* orthorhombic O9P2SrV2 [Pnma], at a temperature of 300 K: r2SCAN+U Λ_median of heat-carrying phonons 2.9 nm, κ-weighted median phonon speed 2.2 km s⁻¹, median lifetime of heat-carrying phonons 1.4 ps
* rhombohedral Ba3CaO6Pd [R-3c]: r²SCAN F_vib(50 K) 50 meV per atom, F_vib(100 K) 48 meV per atom, F_vib(200 K) 35 meV per atom, F_vib(298 K) 14 meV per atom, F_vib(600 K) -91 meV per atom, F_vib(1000 K) -287 meV per atom
* hexagonal CaCuSb [P63/mmc]: r²SCAN average vibrational frequency of the calcium atoms 151 1/cm, average vibrational frequency of the copper atoms 130 1/cm, average vibrational frequency of the antimony atoms 119 1/cm
* trigonal C7H8MnO7 [P3221]: r2SCAN+rVV10 (remark: without LO-TO splitting) top zone-centre optical mode 3805 1/cm